First-principles data

4H-SiC (P63mc), Ga on Si's site next to interstitial C, 4H polytype, charge -1, Cs symmetry by r2SCAN -> bond length C-C (at the defect) 1.345 Å, net spin moment 0 μB